monoclinic HfO2(001) sandwiched between Ti3AlC(001) electrodes, Al atom (bonded to 8 Ti at 2.63 to 2.84 Å and 1 Nb at 2.65 Å; bonded to the added Nb; 0.3 Å into the electrode from the electrode's outer plane) at Nb on Hf's site (2.2 Å into the monoclinic HfO2(001) from the electrode's outer plane) in a stack; r2SCAN ΔSCF (remark: atoms' shifts narrowly missed their lab check; one small model of the interface; the stack's own moments are left out); Fermi-level-referenced Al 2p binding energy (calibrated with one measured line) 71.32 eV
a-HfO2 on a-InGaZn4O7, added Al atom (bonded to 4 O at 1.74 to 1.82 Å; 2.3 Å into the amorphous InGaZn4O7 from the interface) at Al on Zn's site with added H (charge +2; 3.6 Å into the amorphous InGaZn4O7 from the interface) in a stack; r2SCAN ΔSCF on HSE06 geometries (remark: atoms' shifts narrowly missed their lab check; one small model of the interface); Al 2p photoelectron binding energy E_b (from the a-InGaZn4O7 valence-band top, scale anchored to one experimental line) 72.75 eV